DFT results

* Au3Ga4Al2 (Immm): r²SCAN ρ 9.23 g/cm³, formation energy with respect to competing phases 14 meV/atom, cohesive energy (E_coh) 3.48 eV per atom, total DOS at the Fermi energy 0.27 per eV per atom
* HfNbMn4 (R3m): r²SCAN computed E_g 0.00 eV
* Sn2GeAs4 (I-4): r2SCAN+rVV10 net magnetic moment μ 0.00 μ_B/atom
* CaZn3S4 (Pmn21): r²SCAN volume 20.5 Å3/atom
* Rb2SrBeH6 (C2/m): r²SCAN E_f -0.38 eV per atom
* CoSb2Te5 (P-3): r2SCAN+rVV10 E_f -0.11 eV per atom
* ZrTa2O6 (P4_2/mnm): HSE06 E_f -2.92 eV per atom
* Ti3CdC2 MAX phase: r²SCAN E_f -0.78 eV per atom
* (101) HfZn3 surface (I4/mmm): r²SCAN surface energy per unit area 1.56 J m-2
* Ta2NiO4Se2 (C2/c): r²SCAN volume 15.6 Å3/atom
* NiPd4Hg3 (P4/mmm): r²SCAN (remark: the magnetic order is undecided) maximum atomic magnetic moment μ_max 1.12 μB, magnetisation μ_0M 0.00 T, unsigned degree of spin polarisation at E_F 0.00 %, E(lowest non-FM order) − E(FM) -2.1 meV per magnetic atom
* Ba2AgTaO5 (Pnna): r²SCAN ρ 7.45 g/cm³, formation energy with respect to competing phases 13 meV/atom, cohesive energy (E_coh) 5.95 eV per atom
* Ni2Fe10O15(SeO3)2 (R-3c): r2SCAN+U+rVV10 volume 10.4 Å3/atom
* Cu2CdGeTeSe3 (Cm): HSE06 computed direct band gap 0.79 eV
* (10-10) ScMgCCl surface (P6_3mc): r²SCAN VBM depth below vacuum 4.06 eV
* FeGa2AlO6 (P-6m2): r2SCAN+U ρ 5.28 g/cm³, formation energy with respect to competing phases 95 meV/atom